* trigonal Mg2Hg4SSe5 in P3m1: GGA-PBEsol cell volume per atom 27.5 Å3/atom
* CaSbO3 in C2/m: r²SCAN cell volume per atom 13.5 Å3/atom
* tetragonal CsLaSn2O6 in P4/mmm, -1.5% uniaxial deformation along [001], cell otherwise fixed: r²SCAN (remark: doubtful) direction-averaged hole mass m_h (harmonic mean) 2.014 m_e
* orthorhombic SrSiOSe2 in P212121: SevenNet-0 (machine-learned potential) cell volume per atom 24.5 Å3/atom
* monoclinic MgCdCu4P4 in C2/m: vdW-DF-cx (remark: doubtful: it includes the strain energy of another functional's geometry) heat of formation -0.03 eV atom⁻¹
* rhombohedral Ba2BiSbO6, (0001)-plane biaxial strain: -1%: GW (G₀W₀@HSE06) calculated E_g^dir 4.582 eV, median photon energy of the optical transitions 9.392 eV
* tetragonal AgAlTe2 in I-42d, (100)-plane biaxial strain: -1.5%: r²SCAN direction-averaged hole mass m_h (harmonic mean) 0.324 m_e, energy relative to the unstrained structure 2.348 meV/atom, mean biaxial stress (tension positive) -0.822 GPa
* cubic NbMoF6 in Fm-3m: HSE06 net spin moment 0.12 μ_B/atom